Calculated properties

β-Si$_{3}$N$_{4}$, Hg on the Si site (HgSi), net spin 2 μB at charge 0 and 1 μB at charge -1 by HSE06 + one-dimensional multiphonon theory (remark: from an extrapolated curve; near or past the s-wave limit, so it only shows fast capture; depends on where the coupling is taken; such values missed their lab check badly, and real capture can be far faster) -> direct nonradiative multiphonon hole capture cross section at room temperature, initial charge state -1 3.5e-13 cm², direct nonradiative multiphonon hole capture cross section at T = 150 K, initial charge state -1 5.9e-13 cm², direct nonradiative multiphonon hole capture cross section at T = 450 K, initial charge state -1 2.8e-13 cm², hole capture coefficient C$_{p}$ at room temperature by direct multiphonon capture, initial charge state -1 4.1e-06 cm³/s, E$_{a}$ of the hole-capture cross-section σ$_{p}$(T) around 300 K (initial charge state q = -1) -0.02 eV